Calculated properties

Q: What does ωB97M-V//ωB97X-D3(BJ) give for gaseous Co(CO)(NO)(N2) (name: carbonyl(dinitrogen)(nitrosyl)cobalt) (remark: spin-contaminated)?
A: The Co 3d component of the MO emptied upon vertical ionization is 75 %, the N 2p component of the MO emptied upon vertical ionization is 12 %, the O 2p component of the MO emptied upon vertical ionization is 6 %, the Co 4s component of the MO emptied upon vertical ionization is 4 % and the hole-orbital RMS radius (vertical ionisation) is 1.2 Å.